Computed values

## orthorhombic Pt4YLaSi4 (Cmmm, orthorhombic), uniaxial strain ∥ [100]: -0.5%
DFT-PBEsol results
density of states within about 0.2 eV of the Fermi level: 0.364 states/eV per atom
energy relative to the unstrained cell: 0.136 meV/atom
uniaxial stress, positive in tension: -0.347 GPa

## trigonal Sc3C2I (P-3m1, trigonal)
DFT-PBE results
volume: 17.2 Å³ per atom